Calculated properties

PET-MAD-S 1.6 (machine-learned potential) gives Bi2SeSI2 (Pmc21) (remark: doubtful: the cell and its end members may not have kept one structure) a ΔE_mix vs. Pnma BiSI and Pnma BiSeI of 4.145 meV per atom.

PBEsol gives a (100)-oriented surface of orthorhombic MoWN2 (Imm2) (4.3 Å thick) a mean nearest-neighbour (NN) spacing of 2.077 Å, a z_max − z_min of the slab's atomic positions of 2.682 Å and a shortest nearest-neighbor distance of 2.040 Å.

MACE-MPA-0 (machine-learned potential) predicts that MgCdTi2O6 (R3) has a speed of sound (shear waves, polycrystal) of 3.434 km s⁻¹ and a Debye temperature (elastic) of 511.0 K.

PBE+D3(BJ) gives P substituting for S in hexagonal VSSe (P6_3mc) (1/8 substitution) a ΔE_sub of 1.42 eV.